First-principles data

| formula | space group | case | functional | calculated energy gap [eV] |
|---|---|---|---|---|
| Ca2ZrTiO6 | P4/mmm | - | evGW0@r²SCAN | 4.1 |
| pyrochlore-type lanthanum zirconium oxide | - | +1.2% equibiaxial strain in (111) | HSE06 hybrid DFT | 5.6 |